Computed values

1. Mo4Nb in I4/m: PBEsol N(E) within ~0.2 eV of EF 0.517 states/eV per atom
2. delafossite CuAlO2 in R-3m, rhombohedral, under uniaxial strain of +2% in the [0001] direction, other dimensions fixed: LDA me* 0.68 m0
3. Mo-Ni compound MoNi3 in P6_3/mmc, hexagonal: MACE-MPA-0 (machine-learned potential) bulk modulus K 205 GPa
4. gadolinium nickel germanide Gd3Ni6Ge2 in Im-3m, cubic: PBE+U a 8.897 Å
5. Mg-Sc-Bi compound MgScBi in P4/nmm, tetragonal: PBEsol ΔHf -0.4 eV/atom
6. CFN in Pmmn, orthorhombic: HSE06+D3(BJ) calculated Eg (direct) 7.120 eV
7. Ta-Co-Rh compound TaCoRh6 in P4/mmm, tetragonal: r2SCAN net magnetization 0.4 Bohr magnetons per atom
8. CaC2 in I4/mmm, -1.2% biaxial strain in the (110) plane: PBEsol calculated VBM–CBM gap 1.0 eV
9. hafnium palladium sulfide Hf2PdS6 in P-1, triclinic: GLLB-SC calculated VBM–CBM gap 1.5 eV
10. BaRhBiO6 in P312: MACE-MPA-0 (machine-learned potential) atomic volume 17 A^3/atom
11. Pb2SiTeSe3 in P2_1/m, monoclinic: PET-MAD-S 1.6 (machine-learned potential) ΔHf -0.5 eV/atom
12. zirconium palladium silicide Zr2PdSi2 in Immm, orthorhombic: TPSS (remark: doubtful: it includes the strain energy of another functional's geometry) ΔHf -1.0 eV/atom
13. calcium iridium platinum oxide Ca2IrPtO6 in P-3m1, trigonal, at the lattice parameters of Ba2IrPtO6: MS-PBEl calculated VBM–CBM gap 0.0 eV
14. vanadium fluoride VF3 in Pm-3m, cubic: r2SCAN N(E) within ~0.2 eV of EF 0.749 states/eV per atom, average band velocity magnitude at EF 1.895 10⁵ m/s, spin polarisation of the electronic states near the Fermi level 100 %, largest atomic spin magnetic moment 1.891 Bohr magnetons
15. magnesium sodium tin selenide MgNa2SnSe4 in I-4, tetragonal: PBEsol atomic volume 29 A^3/atom
16. Mo-W compound Mo4W5 in P-3m1, trigonal: PET-OMAD-S (machine-learned potential) ΔHf 0.0 eV/atom